{"formula": "MgGaNO (100)", "sg": "#29", "case": "film 8.4 angstroms in thickness", "xc": "r²SCAN+SOC", "electron affinity [eV]": 3.09}
{"formula": "ScMoO4F (001)", "sg": "#12", "case": "film 14.8 angstroms in thickness", "xc": "HISS", "electron affinity [eV]": 4.77}
{"formula": "ZnInGeAs3 (010)", "sg": "#8", "case": "film 8.2 angstroms in thickness", "xc": "DFT-LDA", "electron affinity [eV]": 4.63}
{"formula": "BeHg5Te6", "sg": "Cm", "case": "(010) surface, 6.7 Å film", "xc": "DFT-LDA", "electron affinity [eV]": 4.24}
{"formula": "CsBi2F7", "case": "film, in (100) orientation,, ≈7-Å-thick layer, indices in the ordered crystal's lattice basis", "xc": "HSEsol", "electron affinity [eV]": 2.46}
{"formula": "Sn5S6", "sg": "C2/m", "case": "(110) surface, 11.8 Å film", "xc": "SOGGA", "remark": "doubtful: the cells may differ in a second way, such as a distortion that only some of them made, so their differences needn't come from the stated change", "electron affinity [eV]": 4.26}
{"formula": "CaIr2O6 (10-11)", "sg": "#162", "case": "film 9.9 angstroms in thickness", "xc": "MVS", "remark": "doubtful", "electron affinity [eV]": 5.42}
{"formula": "HgSbTeI (010)", "sg": "#8", "case": "film 6.4 angstroms in thickness", "xc": "TASK", "electron affinity [eV]": 3.77}
{"formula": "K3F2Br (010)", "sg": "#71", "case": "film 13.1 angstroms in thickness", "xc": "r²SCAN", "electron affinity [eV]": 0.77}
{"formula": "InAlBP3 (100)", "sg": "#31", "case": "film 11.1 angstroms in thickness", "xc": "r²SCAN+SOC", "electron affinity [eV]": 4.20}
{"formula": "Bi2Se2Te", "case": "2D sheet", "xc": "HSE", "remark": "doubtful", "electron affinity [eV]": 4.45}
{"formula": "Rb2ReCl6 (111)", "sg": "#225", "case": "film 17.2 angstroms in thickness", "xc": "r²SCAN", "remark": "not the ground state", "electron affinity [eV]": 3.94}
{"formula": "BaSrRu2O6 (100)", "sg": "#121", "case": "film 11.1 angstroms in thickness", "xc": "HSE", "remark": "doubtful", "electron affinity [eV]": 4.27}
{"formula": "InGa4P2Sb3", "sg": "R3m", "case": "(11-20) surface, 6.3 Å film", "xc": "GGA-PBEsol", "electron affinity [eV]": 4.74}
{"formula": "GaAlSSe2 (010)", "sg": "#9", "case": "film 11.5 angstroms in thickness", "xc": "GGA-PBEsol", "electron affinity [eV]": 3.97}
{"formula": "ZrTiO4 (110)", "sg": "#109", "case": "film 4.7 angstroms in thickness", "xc": "HSE", "electron affinity [eV]": 3.33}
{"formula": "Ba2CdB2O6 (100)", "sg": "#12", "case": "film 12.7 angstroms in thickness", "xc": "r²SCAN", "electron affinity [eV]": 1.08}
{"formula": "Cs2CeCl6 (0001)", "sg": "#164", "case": "film 6.0 angstroms in thickness", "xc": "r²SCAN", "electron affinity [eV]": 5.31}
{"formula": "Cu2HgGeS3Te (010)", "sg": "#8", "case": "film 11.9 angstroms in thickness", "xc": "rev-vdW-DF2", "electron affinity [eV]": 4.98}
{"formula": "KInS (001)", "sg": "#63", "case": "film 15.0 angstroms in thickness", "xc": "r²SCAN+rVV10", "electron affinity [eV]": 2.92}
{"formula": "K3BP2", "sg": "C2/c", "case": "(110) surface, 12.3 Å film", "xc": "DFT-LDA", "electron affinity [eV]": 1.79}
{"formula": "TlNbOF4 (100)", "sg": "#5", "case": "film 13.9 angstroms in thickness", "xc": "r²SCAN", "electron affinity [eV]": 4.05}
{"formula": "In3Ga2P2Sb3", "sg": "R3m", "case": "(11-20) surface, 8.6 Å film", "xc": "HSE", "electron affinity [eV]": 3.69}
{"formula": "RbK2Cl3", "sg": "Immm", "case": "(010) surface, 6.4 Å film", "xc": "PBE0@PBE", "electron affinity [eV]": 0.73}
{"formula": "NaAlP2Se6", "sg": "#5", "case": "2D sheet, 1-layer-thick film", "xc": "DFT-LDA", "electron affinity [eV]": 4.13}
{"formula": "Cd3HgO4 (010)", "sg": "#31", "case": "film 12.7 angstroms in thickness", "xc": "r²SCAN+D3(BJ)-ATM", "electron affinity [eV]": 5.61}
{"formula": "Li2NiO2", "sg": "P-3m1", "case": "(0001) surface, 14.8 Å film", "xc": "HSE12s", "electron affinity [eV]": 0.81}
{"formula": "BaMnWO6", "sg": "P312", "case": "(11-20) surface, 5.1 Å film", "xc": "r²SCAN", "electron affinity [eV]": 4.83}
{"formula": "NaBTiO4 (100)", "sg": "#82", "case": "film 12.3 angstroms in thickness", "xc": "HSE", "electron affinity [eV]": 3.63}
{"formula": "ScBN2 (11-20)", "sg": "#156", "case": "film 6.1 angstroms in thickness", "xc": "GGA-PBEsol", "electron affinity [eV]": 1.55}
{"formula": "LaTlI", "sg": "#164", "case": "2D sheet, 1-layer-thick film", "xc": "r²SCAN+rVV10+SOC", "electron affinity [eV]": 3.50}
{"formula": "MgCdZnTe3 (100)", "sg": "#44", "case": "film 8.9 angstroms in thickness", "xc": "HSE", "electron affinity [eV]": 3.35}